Simulation summary

[r2SCAN ΔSCF on r2SCAN+rVV10 geometries] β-Si₃N₄(0001) slab terminated by 6.0 NH₂ and 6.0 NH per square nanometer of surface, C atom (in a molecule with no bond to the surface; bonded to 3 C and Hf; one of 2 alike) of intact adsorbed Hf(MeCp)2Me(OMe), coverage 0.67 per nm² (remark: not checked against measurements): core-level C 1s binding-energy shift (relative to C bonded to 3 C and Hf in gaseous Hf(MeCp)2Me(OMe)) = -1.02 eV, initial-state part of the C 1s shift (relative to C bonded to 3 C and Hf in gaseous Hf(MeCp)2Me(OMe)) = -0.29 eV, final-state (screening) part of the C 1s shift (relative to C bonded to 3 C and Hf in gaseous Hf(MeCp)2Me(OMe)) = -0.73 eV
[LAK on r2SCAN geometries] amorphous In-Zn oxide (In:Zn = 1:5), O atom (bonded to 1 In and 3 Zn; 2.73 Å from the defect) (the higher in coupling of 2 such) at interstitial H (charge -1; as H on metal; nearest metals Zn at 1.6 Å, Zn at 1.9 Å, Zn at 2.1 Å, Zn at 3.0 Å and Zn at 3.1 Å) (remark: such values missed their lab check; a learned potential made the glass; usually not the lowest form at this charge): ¹⁷O QCC (C_Q) = 3.00 MHz
[PBEsol on rescaled r2SCAN geometries] orthorhombic ZrSi₂ (Cmcm), freestanding (001) thin film (t = 1.1 nm), 6 atomic layers: density of states at the Fermi level = 0.244 states/(eV atom)
[HSE06-D3(BJ)//r2SCAN+rVV10] unpassivated GaAs(110) surface, etch step *GaCl2 + HCl(g) → *GaCl2-Cl + H (on 1 As), where Cl is shared with Ga (HCl splitting its H-Cl bond; once the site has reacted with 2 HCl), 1.35 nm² cell (remark: its k-points omit Γ, so the gap may be too wide): calculated pre-reaction bandgap of the thin slab with surface states = 2.03 eV, highest occupied level of the slab relative to the vacuum level before reaction = -6.01 eV, lowest unoccupied level of the slab relative to the vacuum level before reaction = -3.98 eV, calculated energy gap Eg of the thin slab with its surface states after reaction, before product desorption = 2.07 eV
[DFT (r2SCAN)] diamond-cubic Ge, substitutional Tc dopant, net spin 1 μB at charge 0 and 0 μB at charge -1 (remark: one charge would lose its carrier to a band; such values missed their lab check): relaxation energy in charge state 0, from the equilibrium geometry of charge state -1 = 0.05 eV, mean number of phonons emitted (Huang–Rhys factor) on relaxing in charge state 0 from the charge -1 geometry = 2.3, effective phonon energy ħΩ in charge state 0, along the 0/-1 configuration coordinate = 20 meV, relaxation energy in charge state -1, from the equilibrium geometry of charge state 0 = 0.05 eV, mean number of phonons emitted (Huang–Rhys factor) on relaxing in charge state -1 from the charge 0 geometry = 2.4, effective phonon energy ħΩ in charge state -1, along the 0/-1 configuration coordinate = 21 meV
[hybrid DFT (HSE06)] alpha-Al₂O₃ (R3̄c), Au substituting for Al, net spin 2 μB at charge 0 and 1 μB at charge -1 (remark: the carrier changes its orbital on the way; such barriers missed their lab check, and real ones can be far lower): nonradiative electron capture barrier in the Marcus approximation, charge state 0 before capture = 1.67 eV, classical hole trapping barrier from configuration-coordinate potential energy curves, defect charge -1 before capture = 1.31 eV, hole capture barrier from Marcus theory (initial charge state -1) = 0.94 eV
[RPBE at r2SCAN's lattice] 4H-SiC, complex formed by a C interstitial and Ga substituting for Si, 4H polytype, charge 0, Cs symmetry, local vibrational mode: the only one, mainly a stretch of C-C: harmonic vibrational frequency = 1754 cm-1
[dielectric-dependent range-separated hybrid r2SCAN] OH on Te's site in free-standing monolayer 2H-WTe2 (remark: the same atoms are lower as another defect; such values missed their lab check): (0/1+) donor level above the valence band = 0.87 eV, (0/1+) donor level below the conduction band = 1.03 eV, ε(+1/0) − E_vac = -4.33 eV, (1-/0) acceptor level above the valence band = 1.69 eV, (1-/0) acceptor level below the conduction band = 0.21 eV, ε(0/-1) − E_vac = -3.51 eV
[optB88-vdW//rev-vdW-DF2] Mo(CO)₆ at Si-terminated MoSi₂(112) (tetragonal polymorph) precovered by 4.8 CH₃ per nm², 1.65 nm² cell (remark: the same calculation in rev-vdW-DF2 missed its lab check on clean surfaces): E_ads (negative if bound) = -0.48 eV
[DFT (r2SCAN)] amorphous oxide of In and Zn in the atomic ratio 2:1, O atom (bonded to 3 In and 1 Zn; 3.52 Å from the defect) at an O vacancy (charge +2; the missing O was bonded to 4 In; nearest metals In at 2.3 Å, In at 2.4 Å, In at 2.5 Å, In at 2.8 Å and Zn at 3.4 Å) (remark: not checked against measurements; a learned potential made the glass; without the cell's charged background, about 0.2 eV higher per unit of positive charge; with the core hole its sign may differ): initial-state O 1s binding energy relative to the average for oxygen in the defect-free film = 0.39 eV, initial-state oxygen 1s core-electron binding energy minus that of the same atom without the defect = 0.02 eV
[hybrid DFT (HSE06)] F on N's site with added H near the interface of Al2O3 on GaN(0001), 4.7 Å into the GaN from interface 1, the Ga face, (0001), of GaN against Al2O3 (remark: one site in one model; not checked against measurements): binding energy of H (positive for bound) referenced to the H interstitial 5.1 Å deep in GaN, EF at midgap of GaN = 0.06 eV, Eb (positive = bound) vs. H_i at 5.1 Å depth in GaN, EF = E_CBM of GaN = 1.34 eV
[hybrid DFT (HSE06)] ZB InP, In interstitial, in its lowest form at each charge: Ω_rel for q = +1 with EF at the valence-band maximum = 31.9 Å^3, charge-state +1 relaxation volume, Fermi level pinned to the conduction band edge = 46.1 Å^3, dΔE_f/dε for (001) in-plane biaxial strain (positive in tension), q = +1, εF = 0 at the VBM = -128 meV/%, dE^f/dε under [110] uniaxial tension, charge state +1, EF = EV = -63 meV/%